{"compound": "Cr1 Fe3 Sc2", "space_group": "P6₃/mmc, hexagonal", "system": "chromium–iron anti-site defect pair, charge: 0", "method": "DFT (r2SCAN)", "total energy change on exchanging the positions of two nearby atoms [eV]": -0.12}
{"compound": "ScZrNi4Al2", "space_group": "P-6m2", "system": "(10-10) surface, ending in half a plane of Al over ZrNi2", "method": "DFT (r2SCAN)", "vacuum work function [eV]": 4.0}
{"compound": "NdCuGe2", "space_group": "Cmcm", "system": "(010) surface, ending in Cu over 2 Ge and, on the other side, ending in Nd over Ge", "method": "DFT (r2SCAN)", "mean specific surface energy [J m⁻²]": 1.42, "average of the principal surface stresses (mean of both faces, tension positive) [N/m]": 0.9}
{"compound": "Al8 Ir2 V1", "space_group": "Immm, orthorhombic", "system": "(123) face, Al8 Ir2 V1 termination above Al8 Ir2 V1", "method": "DFT (r2SCAN)", "displacement of surface vanadium atoms away from the middle of the slab [Å]": -0.17}